First-principles data

crystal; symmetry; case; method; result
Rh2SrZn; -; (11-20) slab, thickness ≈ 11 Å, indices referred to the ordered cell; PBEsol; N(E) within ~0.2 eV of EF 0.933 states/eV per atom
AlCl3; R-3; sheet, 3 layers; optB88-vdW; average electron effective mass 1.62 mₑ